Computed values

At the sX-LDA level, an ultrathin sheet of bismuth selenide bromide [P3m1, no. 156] (1L nanosheet) (remark: doubtful) shows an ionization energy of 6.78 eV.
According to r2SCAN meta-GGA, the (10-10) surface of LaScCu4 [P6/mmm] (11.0 Å film) has a work function Φ of 4.04 eV.
According to DFT-LDA, a (010) slab of VCa2O4 (~14 Å thick, indexed on the ordered crystal's axes) has a maximum local spin moment of 1.105 Bohr magnetons.
At the PBEsol+D3(BJ) level, SnGe2SiTe5S3 [P1, no. 1] shows a calculated bandgap of 0.46 eV.